Calculated properties

aqueous cleavage of the Si-H bond of SiH-H at an edge of a ten-atom, H-capped silicon cage mimicking a (100) face, by HF<sub>2</sub>⁻, 1 M etchant, 3 more waters treated explicitly, associative channel; B3LYP-D4/C-PCM (remark: this method missed its lab check); free energy rise between the two structures that determine the ωB97M-V barrier (25 °C): 103.5 kJ/mol
gas-phase dissociative electron attachment e⁻ + YEt2(OH) → YEt(OH) + C2H5⁻; CCSD(T)//ωB97X-D3(BJ) (remark: not checked against measurements); thermochemical threshold at 0 K: 2.95 eV